Calculated properties

[DFT-r2SCAN] tetragonal Lu2MnIr4As3 (space group P-4m2) (remark: not the ground state): computed VBM–CBM gap = 0.00 eV
[r2SCAN+D4] hexagonal silicon dioxide (SiO2) (space group P6322), uniaxially strained by -2.4% along [0001], zero transverse strain: computed VBM–CBM gap = 6.15 eV; vs observed: unstrained SiO2 (amorphous, fused silica): band gap = 9.0 eV (298 K)